Simulation summary

compound  space group  method  formation energy [eV/atom]
Ca2RuZn6  P-3m1  r2SCAN  -0.22
MgMn4O8  Imm2  r²SCAN+U  -2.06
Cs3KMn2Br8  P-3m1  r²SCAN+U+rVV10  -1.68
V3IrPt2  Imma  r2SCAN  -0.62
Y2Rh5ZnB2  P4/mbm  r2SCAN  -0.80
Ba8Au2Sb  Cm  r2SCAN  -0.53
Mo3Mn8Ir  P3m1  r2SCAN  0.04
BiCu2GaSe4  I-42m  r²SCAN+rVV10  -0.36